Simulation summary

Compound, Symmetry, System, Functional, Remark, Surface energy [J/m²]
ZrWC2, P-6m2, "(11-20) surface, 9.1 Å film", PBE, doubtful: it includes the strain energy of another functional's geometry, 2.4